First-principles data

formula & space group & theory & result \\
\hline
SrSnF4 & P4/nmm, tetragonal & HSE06 & calculated band gap 4.29 eV \\
BeAl2Po4 & I-4, tetragonal & r2SCAN+rVV10 & average volume per atom 31.5 Å3/atom \\
zinc nitride fluoride & I-42d, tetragonal & the Wannier-Mott model (on r2SCAN's masses and permittivity) & Wannier exciton Bohr radius aX 15.6 Å; Eb (Wannier-Mott) 0.100 eV \\
CuSeCl7 & P1, triclinic & r2SCAN+rVV10 & average volume per atom 25.1 Å3/atom \\